First-principles data

HISS predicts that one C atom replacing Si in the vicinity of the SiO2/4H-SiC(1-100) interface (on the 4H-SiC side, 2.0 Å from interface 1, site with 4 C nearest neighbors) (remark: one site in one model; one charge is only metastable; the same calculation in HSE06 missed its lab check) has a -1/-2 CTL referenced to the 4H-SiC VBM of 4.02 eV.